Formula  Symmetry  Case  Theory  Remark  E_vac − E_CBM [eV]  expt.
Cd2Zn3S3Se2  R3m  (11-20)-oriented surface, 8.0 Å film  revTPSS  -  3.81  -
ScCu2InO4  C2/m  (010)-oriented surface, 6.4 Å film  HSE06  -  3.08  -
hexagonal zinc monoselenide  -  (10-10)-oriented surface, 10.3 Å film  PBE  -  3.84  ZnSe (F-43m): electron affinity 3.9 eV
BeZn3S3Se  R3m  (11-20)-oriented surface, 5.6 Å film  PBEsol  -  3.86  -
marcasite-type OsP2  Pnnm  (010) surface, 14.7 Å film  HSE06  -  4.67  -
GaAlN2  R-3m  (11-20)-oriented surface, 8.8 Å film  PBE+D3(BJ)  -  4.19  -
ScSbSe2Te  R3m  2D form, 1 layer  PBE+D3(BJ)  doubtful  4.79  -
Hg2AsI  R3m  (11-20)-oriented surface, 9.0 Å film  PBE+D3  -  3.73  -
InGaZnO4  R3m  (11-20) surface, 8.3 Å film  PBEsol  -  4.75  -
CdO  F-43m  (110) surface, 7.3 Å film  optB88-vdW  -  5.32  -
tin(IV) oxide  -  (001) thin film, about 8 Å thick, with Si for the outermost Sn  HSE06  -  7.09  -
KAg3Se2  C2/m  (110) surface, 12.7 Å film  PBE+D3(BJ)  -  3.28  -